Crystal; Symmetry; Functional; Result
KLiMgCl4; P21/m, monoclinic; r2SCAN + SOC; "VB spin splitting 0.00 meV; spin-splitting coefficient αVB 0.00 eV Å; conduction-band spin splitting Δc 0.00 meV; linear spin-splitting coefficient of the conduction band 0.00 eV Å"
SrCu2GaS4; I-42m, tetragonal; r2SCAN; "Cu quadrupolar coupling magnitude 8.83 MHz; max. NQR freq. (Cu) 4.41 MHz; gallium electric field gradient (Vzz) -0.62 ×10²¹ V/m²; EFG asymmetry (Ga) 0.00; Ga quadrupolar coupling magnitude 2.56 MHz; max. NQR freq. (Ga) 1.28 MHz"